| Formula | Symmetry | Case | Method | Result |
|---|---|---|---|---|
| tetragonal TiMg | P4/nmm | (101) face, t_film = 16.4 Å | DFT (PBEsol) | D(E) averaged from about 0.2 eV below to about 0.2 eV above EF 0.785 states/eV per atom |
| cubic ZnCoZrSc | F-43m | Ta_Sc, 1 of 8 replaced | PBEsol+DMFT | largest local d moment surviving at long times in the paramagnet 0.660 Bohr magnetons; largest instantaneous d-electron local moment 1.574 Bohr magnetons |
| PdNi3 | R-3m | - | DFT (PBEsol) | bulk modulus B0 218 GPa |
| tetragonal Zn2CdMg2S5 | I-4m2 | - | hybrid DFT (HSE06) | computed smallest direct gap 3.358 eV |